Calculated properties

Task: estimate the scalar-relativistic r2SCAN result for the phosphorus–krypton neutral-atom pair in isolation (interaction energy as a fraction of the bare internuclear repulsion, lowest state identified) (remark: not checked against measurements).
Answer: screening function χ at an internuclear separation of 3 Å 9.19e-05, screening function χ at an internuclear separation of 3.25 Å 4.02e-05 and screening function χ at an internuclear separation of 3.5 Å 1.44e-05

Q: What does scalar-relativistic r2SCAN give for the argon–tellurium neutral-atom pair in isolation (interaction energy as a fraction of the bare internuclear repulsion, lowest state identified) (remark: not checked against measurements)?
A: The screening function χ at an internuclear separation of 2 Å is 0.000571, the screening function χ at an internuclear separation of 2.2 Å is 0.000352, the screening function χ at an internuclear separation of 2.4 Å is 0.000267, the screening function χ at an internuclear separation of 2.6 Å is 0.000172, the screening function χ at an internuclear separation of 2.8 Å is 9.38e-05 and the screening function χ at an internuclear separation of 3 Å is 4.82e-05.

Q: What does scalar-relativistic r2SCAN give for the nickel–bromine neutral-atom pair in isolation (interaction energy as a fraction of the bare internuclear repulsion, lowest state identified) (remark: not checked against measurements)?
A: The screening function χ at an internuclear separation of 1.2 Å is 0.00309, the screening function χ at an internuclear separation of 1.3 Å is 0.00198, the screening function χ at an internuclear separation of 1.4 Å is 0.00119, the screening function χ at an internuclear separation of 1.5 Å is 0.000632, the screening function χ at an internuclear separation of 1.6 Å is 0.000233 and the screening function χ at an internuclear separation of 1.8 Å is -0.000241.

Q: What does scalar-relativistic r2SCAN give for the sulfur–manganese neutral-atom pair in isolation (interaction energy as a fraction of the bare internuclear repulsion, lowest state identified) (remark: not checked against measurements)?
A: The screening function χ at an internuclear separation of 1.8 Å is -0.000933.

Task: estimate the scalar-relativistic r2SCAN result for the zinc–strontium neutral-atom pair in isolation (interaction energy as a fraction of the bare internuclear repulsion, lowest state identified) (remark: not checked against measurements).
Answer: screening function χ at an internuclear separation of 2 Å 0.000516, screening function χ at an internuclear separation of 2.2 Å 0.000325, screening function χ at an internuclear separation of 2.4 Å 0.000207, screening function χ at an internuclear separation of 2.6 Å 0.000139, screening function χ at an internuclear separation of 2.8 Å 7.81e-05 and screening function χ at an internuclear separation of 3 Å 2.95e-05

Q: What does scalar-relativistic r2SCAN give for the cadmium–tungsten neutral-atom pair in isolation (interaction energy as a fraction of the bare internuclear repulsion, lowest state identified) (remark: not checked against measurements; lacks spin-orbit coupling, which matters here)?
A: The screening function χ at an internuclear separation of 1.1 Å is 0.00361, the screening function χ at an internuclear separation of 1.2 Å is 0.00257, the screening function χ at an internuclear separation of 1.3 Å is 0.00184, the screening function χ at an internuclear separation of 1.4 Å is 0.00133, the screening function χ at an internuclear separation of 1.5 Å is 0.000962 and the screening function χ at an internuclear separation of 1.6 Å is 0.000693.

Task: estimate the scalar-relativistic r2SCAN result for an isolated pair of neutral Sb and I atoms (lowest electronic state found, the interaction energy over the bare nuclei's repulsion) (remark: not checked against measurements).
Answer: screening function χ at an internuclear separation of 2.4 Å -0.000114

Q: What does scalar-relativistic r2SCAN give for the tin–cesium neutral-atom pair in isolation (interaction energy as a fraction of the bare internuclear repulsion, lowest state identified) (remark: not checked against measurements)?
A: The screening function χ at an internuclear separation of 0.35 Å is 0.0872, the screening function χ at an internuclear separation of 0.4 Å is 0.0698, the screening function χ at an internuclear separation of 0.45 Å is 0.0566, the screening function χ at an internuclear separation of 0.5 Å is 0.0464, the screening function χ at an internuclear separation of 0.6 Å is 0.0311 and the screening function χ at an internuclear separation of 0.7 Å is 0.0216.

Q: What does scalar-relativistic r2SCAN give for the tantalum–iridium neutral-atom pair in isolation (interaction energy as a fraction of the bare internuclear repulsion, lowest state identified) (remark: not checked against measurements; lacks spin-orbit coupling, which matters here)?
A: The screening function χ at an internuclear separation of 1.8 Å is -6.51e-05 and the screening function χ at an internuclear separation of 2 Å is -0.000141.

Task: estimate the scalar-relativistic r2SCAN result for the chromium–manganese neutral-atom pair in isolation (interaction energy as a fraction of the bare internuclear repulsion, lowest state identified) (remark: not checked against measurements).
Answer: screening function χ at an internuclear separation of 1.8 Å 0.000102, screening function χ at an internuclear separation of 2 Å -4.13e-05 and screening function χ at an internuclear separation of 2.2 Å -0.000144

Q: What does scalar-relativistic r2SCAN give for the vanadium–barium neutral-atom pair in isolation (interaction energy as a fraction of the bare internuclear repulsion, lowest state identified) (remark: not checked against measurements; r2SCAN's free V atom has a configuration that isn't the lowest in CCSD(T))?
A: The screening function χ at an internuclear separation of 1 Å is 0.00894, the screening function χ at an internuclear separation of 1.1 Å is 0.00637, the screening function χ at an internuclear separation of 1.2 Å is 0.00462, the screening function χ at an internuclear separation of 1.3 Å is 0.00331, the screening function χ at an internuclear separation of 1.4 Å is 0.00234 and the screening function χ at an internuclear separation of 1.5 Å is 0.00164.

Q: What does scalar-relativistic r2SCAN give for the copper–barium neutral-atom pair in isolation (interaction energy as a fraction of the bare internuclear repulsion, lowest state identified) (remark: not checked against measurements)?
A: The screening function χ at an internuclear separation of 2.2 Å is -8.67e-05 and the screening function χ at an internuclear separation of 2.4 Å is -0.000171.

Q: What does scalar-relativistic r2SCAN give for the argon–strontium neutral-atom pair in isolation (interaction energy as a fraction of the bare internuclear repulsion, lowest state identified) (remark: not checked against measurements)?
A: The screening function χ at an internuclear separation of 3.25 Å is 5.71e-05, the screening function χ at an internuclear separation of 3.5 Å is 4.07e-05, the screening function χ at an internuclear separation of 3.75 Å is 2.83e-05 and the screening function χ at an internuclear separation of 4 Å is 1.86e-05.

Q: What does scalar-relativistic r2SCAN give for the magnesium–antimony neutral-atom pair in isolation (interaction energy as a fraction of the bare internuclear repulsion, lowest state identified) (remark: not checked against measurements; the basis may hold a barely bound electron too tightly)?
A: The screening function χ at an internuclear separation of 0.4 Å is 0.0999.

Task: estimate the scalar-relativistic r2SCAN result for the silicon–molybdenum neutral-atom pair in isolation (interaction energy as a fraction of the bare internuclear repulsion, lowest state identified) (remark: not checked against measurements).
Answer: screening function χ at an internuclear separation of 1.8 Å 4.7e-05, screening function χ at an internuclear separation of 2 Å -0.000384 and screening function χ at an internuclear separation of 2.2 Å -0.000541

Task: estimate the scalar-relativistic r2SCAN result for the hafnium–rhenium neutral-atom pair in isolation (interaction energy as a fraction of the bare internuclear repulsion, lowest state identified) (remark: not checked against measurements).
Answer: screening function χ at an internuclear separation of 1 Å 0.00333